Computed values

crystal & symmetry & system & theory & remark & result \\
\hline
Ni7GaAs2 (nickel gallium arsenide) & #139 & biaxial ε∥ = -1%, (001) plane & r²SCAN & - & out-of-plane strain normal to (001) 1.335 % \\
CoNiCl6 & R-3m & - & rev-vdW-DF2 & - & ΔEf -0.7 eV per atom \\
Y3Te2S2 & #12 & - & PET-MAD-S 1.6 (machine-learned potential) & without LO-TO splitting & highest-frequency Γ mode without LO–TO splitting 277 cm⁻¹ \\
Sn2Pt3S5Se5 & #156 & lattice fixed to that of Ti2Pt3S5Se5 & MS-B86bl & doubtful: the gap is so narrow that the bands may be crossed or inverted & calculated lowest direct band-gap energy E_dir 0.890 eV \\